Computed values

Hf3SSe4Te in P3m1, Br substituting for Te, 1 in 4; vdW-DF-cx (remark: doubtful: it includes the strain energy of another functional's geometry); substitution energy -1.16 eV